First-principles data

At the RPBE//r2SCAN+rVV10 level, the reaction 1/2 Br2(g) → Br(surface) on initially bare RuAl(110), after adsorbing 8.0 Br per nm² (1.00 nm² cell) (remark: r2SCAN+rVV10 missed its lab check; r2SCAN+rVV10's magnetism here may be an artefact) shows a mean reaction energy (from zero up to this coverage) of -1.42 eV and a mean reaction energy (from 4.0 per nm² up to this coverage) of -1.17 eV.
At the r2SCAN+rVV10 level, the reaction O(surface) + F2(g) → 2 F(surface) + 1/2 O2(g) on rearranged F-containing amorphous HfO2 after replacement of 5.0 O/nm² with 2 F each (1.20 nm^2 surface supercell) (remark: not checked against measurements; a rebuilt layer, which a real surface needn't reach; one patch of a glass that a learned potential made) shows a mean reaction energy (from zero up to this coverage) of -4.72 eV.
At the RPBE//r2SCAN+rVV10 level, the reaction HCl(g) → HCl(surface, split or whole) on (111) surface of cubic bixbyite In2O3, initially clean, following adsorption of 0.6 HCl nm⁻² (1.78 nm^2 surface supercell) (remark: not checked against measurements) shows a mean reaction energy (from zero up to this coverage) of -1.89 eV.
According to RPBE//r2SCAN+rVV10, the reaction Cl(g) → Cl(surface) on Cl/Al(111) with 4.8 Cl atoms nm⁻² adsorbed on the originally clean surface (0.83 nm^2 surface supercell) (remark: r2SCAN+rVV10 missed its lab check; a rebuilt layer, which a real surface needn't reach) has a mean reaction energy (from zero up to this coverage) of -3.19 eV.
At the rev-vdW-DF2//r2SCAN+rVV10 level, the reaction Cl(g) → Cl(surface) on initially bare Ni(111), after adsorbing 9.6 Cl per nm² (0.62 nm² cell) (remark: r2SCAN+rVV10 missed its lab check) shows a mean reaction energy (from zero up to this coverage) of -3.06 eV.
At the RPBE//r2SCAN+rVV10 level, the reaction HCl(g) → HCl(surface, split or whole) on rearranged OH-terminated amorphous Al2O3 after adsorption of 1.8 HCl/nm² (1.11 nm^2 surface supercell) (remark: not checked against measurements; a rebuilt layer, which a real surface needn't reach; one patch of a glass that a learned potential made) shows a mean reaction energy (from zero up to this coverage) of -0.80 eV and a mean reaction energy (from 0.9 per nm² up to this coverage) of -0.82 eV.
At the RPBE//r2SCAN+rVV10 level, the reaction H(surface) + HF(g) → F(surface) + H2(g) on Si(111), with one H on each top Si atom, after replacing 0.9 H per nm² by F (1.15 nm² cell) (remark: r2SCAN+rVV10 missed its lab check on metals) shows a mean reaction energy (from zero up to this coverage) of -0.85 eV.
At the RPBE//r2SCAN+rVV10 level, the reaction 1/2 F2(g) → F(surface) on initially bare diamond(100), with symmetric dimers (2×1), after adsorbing 2.0 F per nm² (1.01 nm² cell) (remark: r2SCAN+rVV10 missed its lab check on metals; r2SCAN+rVV10's magnetism here may be an artefact) shows a mean reaction energy (from zero up to this coverage) of -3.50 eV.
According to rev-vdW-DF2//r2SCAN+rVV10, the reaction O(surface) + 2 HF(g) → 2 F(surface) + H2O(g) on rearranged form of fluorinated rutile TiO2(110), with terminal F and bridging F, after replacing 1.7 O per nm² by 2 F each (1.15 nm² cell) (remark: not checked against measurements; a rebuilt layer, which a real surface needn't reach; sensitive to the slab's thickness) has a mean reaction energy (from zero up to this coverage) of -0.96 eV and a mean reaction energy (from 0.9 per nm² up to this coverage) of -0.92 eV.
At the rev-vdW-DF2//r2SCAN+rVV10 level, the reaction O(surface) + 1/2 S2(g) → S(surface) + 1/2 O2(g) on S-substituted wurtzite ZnO(10-10) (8.9 O per nm² replaced, starting from the bare surface) (1.34 nm^2 surface supercell) (remark: not checked against measurements; a rebuilt layer, which a real surface needn't reach) shows a mean reaction energy (from zero up to this coverage) of 0.79 eV.
According to RPBE//r2SCAN+rVV10, the reaction N(g) → N(surface) on initially bare Cu(100), after adsorbing 7.9 N per nm² (1.01 nm² cell) (remark: r2SCAN+rVV10 missed its lab check) has a mean reaction energy (from zero up to this coverage) of -4.14 eV.
According to rev-vdW-DF2//r2SCAN+rVV10, the reaction Cl(g) → Cl(surface) on initially bare Ru(0001), after adsorbing 15.9 Cl per nm² (0.76 nm² cell) (remark: r2SCAN+rVV10 missed its lab check; a rebuilt layer, which a real surface needn't reach) has a mean reaction energy (from zero up to this coverage) of -2.82 eV.